First-principles data

Crystal & Symmetry & Theory & Result \\
\hline
ZnBe2PbSe4 & Pm & r²SCAN & hole mass (harmonic mean over directions) 0.419 m_e \\
ordered In0.75Ga0.25N & P-43m & r²SCAN & bulk modulus 152 GPa \\
ScZr3Y4P4 & C2/m & MACE-MPA-0 (machine-learned potential) & volume 20.6 Å³ per atom \\
CdZn3Ba2O6 & C2 & r2SCAN+D3(BJ)-ATM & static dielectric constant 25.9 \\
Ge11C5 & P3m1 & PET-MAD-S 1.6 (machine-learned potential) & lowest optical phonon at the zone centre (negative if imaginary) -327.8 cm⁻¹ \\
GaCuNi & Amm2 & GGA-PBEsol & computed band gap 0.00 eV \\
IrNaSe2 & R3m & DFT-LDA & volume 20.2 Å³ per atom \\
Co9Ni2Ir & P-62m & r2SCAN+rVV10 & density of states within about 0.4 eV of the Fermi level 0.769 states/eV per atom; spin polarisation near the Fermi level -59.27 %; largest spin moment on one atom 1.919 μB; energy of mixing from Co3Ni and Co3Ir in the P-6m2 structure -20.83 meV/atom \\